Simulation summary

Ge$_2$S$_3$Sn (P2$_1$/m, monoclinic) was studied in r²SCAN+rVV10, where its total magnetic moment per atom equals 0.00 Bohr magnetons per atom.